With ωB97M-V/SMD//B3LYP-D4, we obtain for the intermediate for Si-O bond breaking in SiO2 wet etching by aqueous F⁻ (cluster model Si(OH)2F-OSiH3) (1 further explicit water, etchant at 1 mol/L, associative path; at this point: adduct) a Wiberg index of the scissile Si–O bond to the leaving group of 0.63, an IAO atomic charge at the Si centre of 1.95 e and a partial charge on the leaving oxygen from intrinsic atomic orbital analysis of -1.01 e.
With ωB97M-V/SMD//B3LYP-D4, we obtain for the first transition state in the aqueous cleavage of the Si-O bond of SiF3-OGa(OH)2(H2O) (a cluster model of a silicate of Ga) by HF (3 further explicit waters, etchant at 1 mol/L, associative path; at this point: Si-F forms) a Wiberg index of the scissile Si–O bond to the leaving group of 0.89, an IAO atomic charge at the Si centre of 2.07 e, a partial charge on the leaving oxygen from intrinsic atomic orbital analysis of -1.02 e and a WBI(Si–F, forming) of 0.13.
Calculations on the fourth transition state in the aqueous cleavage of the Si-O bond of SiF-O at a corner of the prism Si6O9, on the edge between its two triangles, whose other corners bear H (a cluster model of SiO2) by HF (3 further explicit waters, etchant at 1 mol/L, associative path; at this point: Si-O breaks) with ωB97M-V/SMD//B3LYP-D4 yield a Wiberg index of the scissile Si–O bond to the leaving group of 0.03, an IAO atomic charge at the Si centre of 1.98 e and a partial charge on the leaving oxygen from intrinsic atomic orbital analysis of -0.92 e.
Calculations on the first intermediate of hydrolysis of the Si-O bond of the SiO2 cluster model SiF3-OSi(OH)3 in water (6 further explicit waters, in pure water, associative path; at this point: adduct) with ωB97M-V/SMD//B3LYP-D4 yield a Wiberg index of the scissile Si–O bond to the leaving group of 0.70, an IAO atomic charge at the Si centre of 2.03 e and a partial charge on the leaving oxygen from intrinsic atomic orbital analysis of -1.03 e.
With ωB97M-V/SMD//B3LYP-D4, we obtain for the transition state in the aqueous cleavage of the Si-O bond of Si(CH=CH2)(CH3)2-OSiH3 (a cluster model of a silylated oxide or low-k film) by water (3 further explicit waters, in pure water, direct path with no adduct; at this point: Si-O forms, Si-O breaks and 4 H transfers) a Wiberg index of the scissile Si–O bond to the leaving group of 0.33, an IAO atomic charge at the Si centre of 1.49 e, a partial charge on the leaving oxygen from intrinsic atomic orbital analysis of -1.01 e and a WBI(Si–O, forming) of 0.51.
With ωB97M-V/SMD//B3LYP-D4, we obtain for the third transition state in the aqueous cleavage of the Si-O bond of Si(OSi(OH)3)2(OH)-OSi(OH)3 (a cluster model of SiO2) by water (helped by H3PO4) (3 further explicit waters, etchant at 1 mol/L, associative path; at this point: Si-O breaks) a Wiberg index of the scissile Si–O bond to the leaving group of 0.21, an IAO atomic charge at the Si centre of 1.93 e and a partial charge on the leaving oxygen from intrinsic atomic orbital analysis of -0.88 e.
With ωB97M-V/SMD//B3LYP-D4, we obtain for the first transition state encountered when aqueous F⁻ breaks the Si-O bond of Si(OSiH3)(OH)2-OSiH3 (a cluster representing SiO2) (1 further explicit water, etchant at 1 mol/L, associative path; at this point: Si-F forms) a Wiberg index of the scissile Si–O bond to the leaving group of 0.68, an IAO atomic charge at the Si centre of 1.90 e, a partial charge on the leaving oxygen from intrinsic atomic orbital analysis of -1.02 e and a WBI(Si–F, forming) of 0.21.
With ωB97M-V/SMD//B3LYP-D4, we obtain for the first transition state in the aqueous cleavage of the Si-O bond of Si(CH3)2(OH)-OSiH3 (a cluster model of a low-k organosilicate) by HO2⁻ (keeping its O-O bond) (3 further explicit waters, etchant at 1 mol/L, associative path; at this point: Si-O forms) a Wiberg index of the scissile Si–O bond to the leaving group of 0.61, an IAO atomic charge at the Si centre of 1.67 e, a partial charge on the leaving oxygen from intrinsic atomic orbital analysis of -1.03 e and a WBI(Si–O, forming) of 0.21.
With ωB97M-V/SMD//B3LYP-D4, we obtain for the first intermediate in the aqueous cleavage of the Si-O bond of SiF3-OHf(OH)3 (a cluster model of a silicate of Hf) by OH⁻ (3 further explicit waters, etchant at 1 mol/L, associative path; at this point: adduct) a Wiberg index of the scissile Si–O bond to the leaving group of 0.78, an IAO atomic charge at the Si centre of 1.97 e and a partial charge on the leaving oxygen from intrinsic atomic orbital analysis of -0.98 e.
Calculations on the second intermediate in the aqueous cleavage of the Si-O bond of Si(NH2)2(OH)-OSiH3 (a cluster model of silicon oxynitride) by HF with HCl (3 further explicit waters, etchant at 1 mol/L, its parts already together, associative path; at this point: adduct) with ωB97M-V/SMD//B3LYP-D4 yield a Wiberg index of the scissile Si–O bond to the leaving group of 0.70, an IAO atomic charge at the Si centre of 1.87 e, a partial charge on the leaving oxygen from intrinsic atomic orbital analysis of -1.02 e and a Wiberg bond index (WBI) for the new Si-F bond of 0.52.
Calculations on the second transition state in the aqueous cleavage of the Si-O bond of Si(OH)2-O in the ring Si(OH)2O(SiH2O)3 (a cluster model of SiO2) by H2PO4⁻ (3 further explicit waters, etchant at 1 mol/L, associative path; at this point: H transfer) with ωB97M-V/SMD//B3LYP-D4 yield a Wiberg index of the scissile Si–O bond to the leaving group of 0.41, an IAO atomic charge at the Si centre of 1.85 e and a partial charge on the leaving oxygen from intrinsic atomic orbital analysis of -0.91 e.
With ωB97M-V/SMD//B3LYP-D4, we obtain for the first transition state in the aqueous cleavage of the Si-O bond of Si(OSiH3)3-OH (a cluster model of SiO2) by OH⁻ with N(CH3)4⁺ (3 further explicit waters, etchant at 1 mol/L, its parts already together, associative path; at this point: Si-O forms and H transfer) a Wiberg index of the scissile Si–O bond to the leaving group of 0.75, an IAO atomic charge at the Si centre of 1.88 e, a partial charge on the leaving oxygen from intrinsic atomic orbital analysis of -0.91 e and a WBI(Si–O, forming) of 0.20.
With ωB97M-V/SMD//B3LYP-D4, we obtain for the first intermediate in the aqueous cleavage of the Si-O bond of Si(OH)3-OSn(OH)3 (a cluster model of a silicate of Sn) by water (3 further explicit waters, in pure water, associative path; at this point: adduct) a Wiberg index of the scissile Si–O bond to the leaving group of 0.54, an IAO atomic charge at the Si centre of 1.89 e and a partial charge on the leaving oxygen from intrinsic atomic orbital analysis of -0.86 e.
Calculations on the second transition state in the aqueous cleavage of the Si-O bond of Si(OH)3-OAs(OH)2 (a cluster model of arsenic-doped oxide) by OH⁻ with N(CH3)4⁺ (3 further explicit waters, etchant at 1 mol/L, its parts already together, associative path; at this point: Si-O breaks) with ωB97M-V/SMD//B3LYP-D4 yield a Wiberg index of the scissile Si–O bond to the leaving group of 0.26, an IAO atomic charge at the Si centre of 1.86 e and a partial charge on the leaving oxygen from intrinsic atomic orbital analysis of -0.97 e.
With ωB97M-V/SMD//B3LYP-D4, we obtain for the first transition state in the aqueous cleavage of the Si-O bond of Si(OH)3-OSi(NH2)3 (a cluster model of silicon oxynitride) by HF with H3O⁺ (3 further explicit waters, etchant at 1 mol/L, its parts already together, associative path; at this point: Si-F forms) a Wiberg index of the scissile Si–O bond to the leaving group of 0.64, an IAO atomic charge at the Si centre of 1.93 e, a partial charge on the leaving oxygen from intrinsic atomic orbital analysis of -0.99 e and a WBI(Si–F, forming) of 0.21.
Calculations on the second intermediate in the aqueous cleavage of the Si-O bond of Si(NH2)3-OSiH3 (a cluster model of silicon oxynitride) by HF with H3PO4 (3 further explicit waters, etchant at 1 mol/L, its parts already together, associative path; at this point: adduct) with ωB97M-V/SMD//B3LYP-D4 yield a Wiberg index of the scissile Si–O bond to the leaving group of 0.70, an IAO atomic charge at the Si centre of 1.86 e, a partial charge on the leaving oxygen from intrinsic atomic orbital analysis of -1.02 e and a Wiberg bond index (WBI) for the new Si-F bond of 0.59.